Compound  Space group  Case  Functional  Remark  Result
InGaZnO<sub>4</sub> (indium gallium zinc oxide)  P2/m  vacancy-vacancy pair (V<sub>In</sub>–V<sub>O</sub>), cation-ordered, In site with 6 O neighbours (mean 2.19 Å) and O site with 3 In + 1 Zn neighbours (mean 2.12 Å), moment 1 μB in charge state +2 and 2 μB in charge state +1, metastable configuration at charge +2  HISS  may be a broken-symmetry spin state; one charge is never the lowest (negative U); the carrier's state changes on the way, so the curve is extrapolated; from an extrapolated curve; such barriers missed their lab check, and real ones can be far lower  E<sub>b</sub>,n (classical, CC diagram, q = +2 before capture) 0.83 eV
reaction IrCp(CO)2* → IrCp(CO)* + CO* on Ir(111) precovered with 5.6 NH per nm²  -  simulation cell of 1.61 nm² in the surface plane  rev-vdW-DF2  this method missed its lab check on clean surfaces' barriers; the layer has a lower arrangement that the search missed; counts from the reactant's rearranged layer; the top may be too high, as its layer is in a higher form than the reactant's; the search may have missed a lower arrangement of the layer; it binds differently on the clean surface  change in transition-state energy from the clean surface, with both energies relative to the gas 1.39 eV
α-cristobalite SiO<sub>2</sub>(101) with a single-silanol density of 4.9 nm⁻²  -  reaction O-Mg(C5H5)* + H2O2 → O-Mg(OOH)* + CpH (co-reactant's ligand exchange; following O-H* + MgCp2 → O-Mg(C5H5)* + CpH; the grafted Mg is bonded to one O and one OH of the surface), periodic cell with a 1.63 nm² cross section  r2SCAN+rVV10  -  length of the new magnesium–oxygen bond in the reaction product 1.93 angstrom
a-In-Ga-Zn-O (In:Ga:Zn = 2:2:1) containing an H_i defect  -  mean over 3 sites with 3 In around the hydroxyl's O, Fermi level at the conduction band minimum, against ½H2  HSE06  a learned potential made the glass; not checked against measurements  defect formation energy, q = +1 -0.76 eV
Cl<sub>2</sub> adsorbed on Si<sub>0.5</sub>Ge<sub>0.5</sub>(100) with OH on the Si and H on the Ge of each dimer, on alternate sides of the row  -  coverage 0.82 per nm², reacted: split into Cl (on Ge) and Cl (on Si), 1 Cl-Cl bond opened  rev-vdW-DF2//r2SCAN+rVV10  not checked against measurements; one random arrangement of the alloy; other products may be lower  adsorption energy of the reacted state relative to the gas-phase molecule (negative if exothermic) -3.48 eV
AlGa<sub>7</sub>As<sub>8</sub>  F-43m  interstitial platinum atom, ordered phase of the alloy  r2SCAN with HSE06 band edges  a lower state may be missing; a further charge may be stable  highest stable defect charge state 1 e; q<sub>min</sub> (lowest stable charge state) 0.00 e
clean Ta(110)  -  C atom (bonded to 3 H and N; one of 4 alike) of intact adsorbed SiMe2(NMe2)2, areal coverage of 0.81 per square nanometer  r2SCAN ΔSCF on r2SCAN+rVV10 geometries  not checked against measurements; at best metastable, as a reacted form is lower  C 1s CLS (reference: C bonded to 3 H and N in gaseous BDMADMS, adsorbate-free surface WF added) -0.09 eV; initial-state part of the C 1s shift (relative to C bonded to 3 H and N in gaseous SiMe2(NMe2)2, after adding the adsorbate-free surface's work function) 2.29 eV; final-state (screening) part of the C 1s shift (relative to C bonded to 3 H and N in gaseous SiMe2(NMe2)2, after adding the adsorbate-free surface's work function) -2.38 eV
GaN(0001) with three OH and one H<sub>2</sub>O per four surface Ga atoms (one adsorbate on each)  -  band of the Ga-O stretch of OH bonded to Ga (mixed with the torsion of OH bonded to Ga; 10 modes per cell), lateral cell size 1.0 nm²  r2SCAN+rVV10  not checked against measurements; the slab has an unscreened polarization field  I<sub>IR</sub> per cell (E ⊥ surface) 110 km/mol
layered hexagonal ZnS with buckling suppressed by constraint  -  no applied stress or strain  r2SCAN+rVV10  not checked against measurements  energy difference from the wurtzite phase, E − E<sub>wurtzite</sub> 349.7 meV per formula unit
hydroxylated monoclinic HfO2(-111), with 2.3 terminal OH and 2.3 bridging OH per nm²  -  band of the antisymmetric Hf-O stretch of O bonded to C and two Hf (mixed with the symmetric Hf-O stretch of OH bonded to two Hf; one mode per cell) at the reacting site after the step O-H* + Hf(OMe)4 → O-Hf(OMe)3* + MeOH, 1.3 nm² cell  r2SCAN+rVV10  not checked against measurements; the product may have lower forms; less sure, as it couples to atoms that were held  I<sub>IR</sub> per cell (E ⊥ surface) 23 km/mol
zinc-blende ZnSe  F-43m  Au on Zn's site, net spin 2 μB at charge +1 and 1 μB at charge 0  r2SCAN  from an extrapolated curve; such barriers missed their lab check, and real ones can be far lower  Marcus barrier for valence-band hole capture by the 0 charge state 0.01 eV
Ce:ZrO<sub>2</sub> in the antipolar Pbca phase, 12.5 cation% Ce  -  polar-phase (111) in-plane lattice, ε<sub>∥</sub> = +2%, this phase in its lowest-energy epitaxial orientation, single quasirandom Zr<sub>28</sub>Ce<sub>4</sub>O<sub>64</sub> supercell  r2SCAN  not checked against measurements  theoretical VBM–CBM gap (counting any defect levels) 2.21 eV
the reaction Si3H8* → SiH3SiHSiH3* + H* on Co/Si-terminated CoSi(100) precovered with 4.3 PF3 per nm²  -  1.17 nm² cell  rev-vdW-DF2  this method missed its lab check on clean surfaces' barriers; further bonds break past the saddle  forward barrier E<sub>a</sub>,fwd, referenced to the adsorbed reactant 1.28 eV; transition-state energy relative to the gas-phase reactant 0.10 eV
hydroxylated α-Al<sub>2</sub>O<sub>3</sub>(0001), with 15.3 bridging OH per nm²  -  reaction O-H* + O-Al(OH)2* → (O)2Al(OH)* + H2O (condensation; following O-H* + AlMe3 → O-AlMe2* + CH4 and then O-AlMe2* + H2O → O-AlMe(OH)* + CH4 and then O-AlMe(OH)* + H2O → O-Al(OH)2* + CH4; the grafted Al is bonded to one O and one OH of the surface), periodic cell with a 1.37 nm² cross section  rev-vdW-DF2//r2SCAN+rVV10  not checked against measurements  reaction energy to the separated products 0.89 eV; reaction energy to separated products at the most favourable site found 0.25 eV; ΔE to the adsorbed products (before desorption) 0.35 eV; desorption energy of the gas-phase product 0.54 eV
3C-carborundum  -  aluminum-carbon pair (Al<sub>Si</sub>–C<sub>Si</sub>), 3C polytype, charge -1, Cs symmetry, local vibrational mode: the 4th highest of 4, mostly of atoms other than the defect's C, in a phonon gap  r2SCAN  -  kinetic-energy fraction of the mode carried by the higher-contributing of 2 C atoms 1.70 Å from the defect's C 0.34; kinetic energy distribution (KED) fraction of the mode for C at 1.70 Å from the defect C (lower-share atom of 2) 0.31; fraction of the mode's kinetic energy localized on the defect's C atom 0.10
monolayer ZrSe2 on a polar monolayer of CuBiP2Se6  -  √3×√3 on 1×1 cells, rotated by 30°, the polar layer strained to fit, the polar layer's dipole towards ZrSe2, which lies on its side with the Cu  HSE06 on r2SCAN+rVV10 geometries  not checked against measurements  valence-band offset ΔE<sub>v</sub> (ZrSe<sub>2</sub> minus polar layer) -0.101 eV; valence band maximum of ZrSe<sub>2</sub> relative to the vacuum level below the polar layer -6.409 eV; conduction band edge difference (ZrSe<sub>2</sub> minus polar layer) -1.094 eV; E<sub>CB</sub> of ZrSe<sub>2</sub> on the vacuum scale (zero in the vacuum beneath the polar layer) -5.217 eV
hydroxylated monoclinic ZrO<sub>2</sub>(-111) surface (4.5 bridging OH/nm²)  -  surface Zr atom (bonded to 6 O, and to O of the adsorbate; 1.3 Å below the adsorbate-free surface's top heavy atom) beside intact adsorbed H2O2, areal coverage of 0.75 per square nanometer  HSE06 ΔSCF on r2SCAN+rVV10 geometries  its lab check passed, but had no case like this; its calibration, in a metal, may not carry over; at best metastable, as a reacted form is lower; a bond of the surface opens; less sure for a transition metal in a compound  Zr 3d5/2 core-level binding energy (CLBE, from the surface's pre-adsorption vacuum level, aligned to one measured peak) 186.49 eV
α-AlF3  R-3c  Er on Al's site  r2SCAN with HSE06 band edges + a polaron self-interaction correction  -  E<sub>ZPL</sub> (electron capture, initial charge +1) 8.67 eV; Franck-Condon shift d<sub>FC</sub> for capture of an electron by a center of charge +1 2.58 eV; mean energy of the phonons coupled to electron capture by a center of charge +1 64 meV; lower bound on the Huang–Rhys factor S for electron capture in charge state +1 40.6; configuration-coordinate crossing-point barrier for electron capture by the +1 charge state 3.58 eV; free-to-bound emission linewidth at 300 K (electron capture in charge state +1) 1.04 eV
AlGaSb<sub>2</sub>  P-4m2  nickel replacing aluminum, ordered phase of the alloy  HSE06  spin-orbit coupling matters here, and is left out; may be too deep; less sure for a partly filled d or f shell; this method missed its lab check  (0/−) CTL above the VBM 0.19 eV; (0/−) CTL below the CBM 0.90 eV
interstitial nitrogen near the interface of SiO<sub>2</sub> on Si<sub>3</sub>N<sub>4</sub>  -  in a-Si<sub>3</sub>N<sub>4</sub>, 3.1 Å from interface 1, nearest neighbours 1 N + 2 Si (q = +1) and 3 Si (q = -3)  HISS  one site in one model; shallow levels aren't counted  energetically favored charge state with the Fermi level at the top of the valence band of amorphous Si<sub>3</sub>N<sub>4</sub> 1 e; most stable charge state when E<sub>F</sub> lies at the CBM of a-Si<sub>3</sub>N<sub>4</sub> -3 e
bare (010) face of beta-Ga<sub>2</sub>O<sub>3</sub>  -  surface Ga atom (bonded to 3 O, and to N of the adsorbate; 0.1 Å below the adsorbate-free surface's top heavy atom) beside the adsorbed product of the step NH3 → NH2* + H* (NH3 dissociates at a bond to H), areal coverage of 0.73 per square nanometer  PBEsol ΔSCF on r2SCAN+rVV10 geometries  its lab check passed, but had no case like this; the surface is metastable, as it has a lower form; its calibration, in a metal, may not carry over; the product may have lower forms  Ga 2p3/2 core-level binding energy (CLBE, from the surface's pre-adsorption vacuum level, aligned to one measured peak) 1123.65 eV
an antiparallel bilayer of CdI2-type ZnBr2 on PtSe2 in AbC BaC stacking  -  sites lettered from the bottom, anions in capitals, strained to a common lattice  LDA  not checked against measurements  E<sub>v</sub> vs. top-surface vacuum level -5.732 eV; vacuum-aligned CBM (top-side vacuum reference) -4.332 eV
gaseous TeMe(OSiMe3)  -  name: methyl(trimethylsiloxo)tellurium  CCSD(T)//ωB97X-D3(BJ)  not checked against measurements  first vertical ionization energy 7.87 eV; first adiabatic ionization energy 7.55 eV; adiabatic electron affinity E<sub>ea</sub> 0.85 eV; vertical photodetachment energy of the anion 2.08 eV
interstitial O near the interface of amorphous HfO2 on amorphous InGaZn4O7  -  0.3 Å into the amorphous HfO2 from interface 2, bonded to 1 O at charge +2, bonded to 1 Hf + 1 In + 1 Zn at charge -2  HISS  one site in one model; includes a wider rearrangement of the stack; not converged with the cell's size; its depth differs with its charge; the same calculation in HSE06 missed its lab check  (+2/+1) charge transition level above the VBM of amorphous InGaZn<sub>4</sub>O<sub>7</sub> 1.08 eV